Computed values

LaYAl2O6 (R32), +3.6% uniaxial strain along [11-20]
functional: r2SCAN
remark: doubtful: the cells may differ in a second way, such as a distortion that only some of them made, so their differences needn't come from the stated change
minimum first-shell distance around Y: 2.308 angstrom
largest Y–ligand distance in the first coordination shell: 2.343 angstrom

Al2Ga4InN8Y (Pm)
functional: PBEsol
minimum first-shell distance around Y: 2.121 angstrom
largest Y–ligand distance in the first coordination shell: 2.226 angstrom

M'-O4TaY (P2/c)
functional: PBE
minimum first-shell distance around Y: 2.287 angstrom
largest Y–ligand distance in the first coordination shell: 2.599 angstrom

LaYO3 (P3m1), -2.4% biaxial strain in the (0001) plane
functional: PBEsol
remark: doubtful
minimum first-shell distance around Y: 2.183 angstrom
largest Y–ligand distance in the first coordination shell: 2.236 angstrom

InN8Sc6Y (C2/m)
functional: PBEsol
minimum first-shell distance around Y: 2.281 angstrom
largest Y–ligand distance in the first coordination shell: 2.352 angstrom

Nb2O8ScY (P2)
functional: PBEsol
minimum first-shell distance around Y: 2.228 angstrom
largest Y–ligand distance in the first coordination shell: 2.520 angstrom

β-O7Si2Y2 (C2/m)
functional: PBE
minimum first-shell distance around Y: 2.256 angstrom
largest Y–ligand distance in the first coordination shell: 2.331 angstrom

In3N6Sc2Y (C2/m)
functional: PBEsol
minimum first-shell distance around Y: 2.316 angstrom
largest Y–ligand distance in the first coordination shell: 2.407 angstrom

YInN2 (Cm)
functional: PBEsol
minimum first-shell distance around Y: 2.350 angstrom
largest Y–ligand distance in the first coordination shell: 2.442 angstrom